SnGe (space group Pmna), uniaxial [010] strain of +2%, laterally clamped | HSE | elastic strain energy: 3.449 meV atom⁻¹ | uniaxial tensile stress (negative in compression): 1.930 GPa
Hf2SnS4Se2 (space group P-3m1), +3.6% shear deformation between [0001] and [1-100] | rVV10 | elastic strain energy: 0.674 meV atom⁻¹ | shear stress τ: 0.235 GPa
scheelite ScVO4, +2% equibiaxial strain in (110), other strain components zero | r²SCAN | elastic strain energy: 8.972 meV atom⁻¹ | average of the two in-plane principal stresses (tension taken as positive): 6.558 GPa
Ga2Al2As3Sb (space group Cmm2), [010] axis strained uniaxially by +3% | GFN1-xTB (tight binding) | elastic strain energy: 4.321 meV atom⁻¹ | uniaxial tensile stress (negative in compression): 1.890 GPa
CsK2Sb (space group Fm-3m), -3% biaxial strain in the (001) plane | GGA-PBEsol | elastic strain energy: 5.533 meV atom⁻¹ | average of the two in-plane principal stresses (tension taken as positive): -0.766 GPa
fergusonite LaNbO4, biaxial ε∥ = +1%, (010) plane | r²SCAN | elastic strain energy: 2.157 meV atom⁻¹ | average of the two in-plane principal stresses (tension taken as positive): 2.438 GPa
ZnCd2C3N6 (space group C2/m), biaxial ε∥ = -1%, (010) plane | r2SCAN+D3(BJ)-ATM | elastic strain energy: 1.782 meV atom⁻¹ | average of the two in-plane principal stresses (tension taken as positive): -2.358 GPa
CsNaSeF6 (space group P312), +1% biaxial strain in the (0001) plane | r²SCAN | elastic strain energy: 0.475 meV atom⁻¹ | average of the two in-plane principal stresses (tension taken as positive): 0.373 GPa
Sr2ScSbO6 (space group I4/m), -0.8% biaxial strain in the (110) plane | GGA-PBEsol | elastic strain energy: 1.790 meV atom⁻¹ | average of the two in-plane principal stresses (tension taken as positive): -2.819 GPa
HgZn7S6Te2 (space group P3m1), +3% equibiaxial strain in (0001), other strain components zero | r²SCAN | elastic strain energy: 17.77 meV atom⁻¹ | average of the two in-plane principal stresses (tension taken as positive): 3.941 GPa
Ca4N2ClI (space group R-3m), -2.4% biaxial strain in the (11-20) plane | GGA-PBEsol | elastic strain energy: 9.740 meV atom⁻¹ | average of the two in-plane principal stresses (tension taken as positive): -3.337 GPa
Cu2GeSSe2 (space group Cmc21), biaxial ε∥ = -1.2%, (010) plane | r²SCAN | elastic strain energy: 2.465 meV atom⁻¹ | average of the two in-plane principal stresses (tension taken as positive): -1.627 GPa